According to HSE06, WCr3Ta4N4 in I4mm has an average volume per atom of 11 Å³ per atom.

At the HSE06 level, SrCaScAgTe4 in P2/m shows an average volume per atom of 31 Å³ per atom.

According to r2SCAN+SOC, In2Rh in Fm-3m has an average volume per atom of 21 Å³ per atom.

At the r2SCAN+D3(BJ) level, Sb2SSe2 in Cm shows an average volume per atom of 26 Å³ per atom.